Simulation summary

compound	symmetry	case	functional	result
Cu2PdCo4Ni	P4/mmm	-	HSE06	density of states within about 0.4 eV of the Fermi energy 0.399 states/eV per atom; electron spin polarization in an energy window around E_F -55.20 %; largest atomic spin magnetic moment 2.144 μB
cubic Ba4ScPb3O12	Im-3m, No. 229	point defect As(Pb), 1/6 substitution	HLE17	density of states within about 0.4 eV of the Fermi energy 0.531 states/eV per atom